Computed values

Within optB88-vdW//r2SCAN+rVV10, MoO2Cl2 adsorbed on a full inhibitor layer of butanethiol (bound by BuSH → C4H9* + S* + ½ H2; 2.7 per nm²), less one molecule per cell, on bare (110) face of tungsten (1.48 nm² periodic slab model) (remark: not checked against measurements) is found to have a molecular adsorption energy (negative if bound) of -3.64 eV.
Pb/1H-MoS₂ monolayer with one upper-face S monovacancy (one Pb atom, no substrate) was studied in RPBE on r2SCAN+rVV10 geometries (remark: not checked against measurements; assumes that the spin changes freely), where its barrier to pass through the sheet from where it lands (from above) equals 7.72 eV and its barrier to pass through the sheet from where it lands (from below) equals 6.01 eV.
The reaction F(g) → F(surface) on F-covered AlN(101̄0) at a coverage of 19.4 F atoms/nm², starting from the clean surface (in-plane supercell area: 0.93 nm2) was studied in HSE06//r2SCAN+rVV10 (remark: not checked against measurements; a rebuilt layer, which a real surface needn't reach), where its mean reaction energy (from zero up to this coverage) equals -4.52 eV.
Within ωB97X-D3(BJ), the gas-phase reaction HCl + cyclo[NHSiH2NHSiH2] → NH2SiH2NHSiH2Cl (second reactant: a molecular model of a silazane ring of two Si; surface modeled: silicon nitride) is found to have a Hirshfeld charge on the Si at the reaction site in the product of 0.38 e.
Within HSE06 on r2SCAN geometries, a Ga atom (with a share of the trapped electrons; neighbours O at 1.91, 1.99 and 2.05 Å; nearest metal In at 3.09 Å; 1.56 Å from the defect) at an O vacancy holding one H (charge -1; as H on metal; the missing O was bonded to 3 In and 1 Ga; nearest metals Ga at 1.6 Å, In at 2.2 Å, In at 2.4 Å, In at 2.5 Å and Ga at 3.4 Å) in amorphous multicomponent oxide with In, Ga and Zn cations in a mole ratio of 2:1:2 (remark: such values missed their lab check; a learned potential made the glass; the structure isn't a minimum in HSE06; it may ionize in a larger cell; metals trap two of the electrons, and in HSE06 such forms are almost never as stable as charge +1) is found to have a quadrupole coupling C_Q of ⁷¹Ga of -25.4 MHz and a field-gradient asymmetry η of 0.40.
A vacant Ta site (Va(Ta)) in Ta₂Si in I4/mcm was studied in PBEsol + transition-state theory with r2SCAN vibrations (remark: the same calculation in r2SCAN missed its lab check on diffusion in compounds), where its log10 of the defect's own diffusion coefficient in cm²/s at 300 °C (along c) equals -28.2.
Within r2SCAN+rVV10//rev-vdW-DF2, the CHCHCHCC/NiSi(111) adsorption system (Ni/Si-terminated, precovered with 13.0 Si atoms nm⁻²) (periodic surface cell of 1.16 square nanometres) (remark: the same calculation in rev-vdW-DF2 missed its lab check on clean surfaces) is found to have a formation energy (against CH4(g) and H2(g)) of 7.39 eV and a change in adsorption energy from the clean surface (positive if weaker) of 0.77 eV.
Within harmonic transition-state theory on rev-vdW-DF2, CH₂NC* dissociation into CHNC* + H* on ScSi(010) (Sc/Si termination, c < a < b setting) (remark: this method missed its lab check on barriers) is found to have a log10 of the forward rate constant in s⁻¹ (200 °C) of 3.1, a log10 of the forward rate constant in s⁻¹ (300 °C) of 4.8 and a log10 of the forward rate constant in s⁻¹ (400 °C) of 6.1.